First-principles data

Q: What does PET-MAD-S 1.6+D3(BJ) (machine-learned potential) give for an ultrathin sheet of orthorhombic HfNAt (Pmmn) (N = 2 layers)?
A: The energy of cleavage is 0.36 J m⁻².

Task: estimate the rVV10 result for an ultrathin sheet of trigonal PbZnTe2 (P3m1) (N = 2 layers).
Answer: energy of cleavage 0.35 J m⁻²

Q: What does HSE06+D3 give for an ultrathin sheet of triclinic VNICl3 (P-1) (1-layer slab)?
A: The energy of cleavage is 0.13 J m⁻².

Q: What does r2SCAN+D3(BJ)-ATM give for a sheet of SbAsTe3 (Pnma) (1 layer)?
A: The energy of cleavage is 0.32 J m⁻².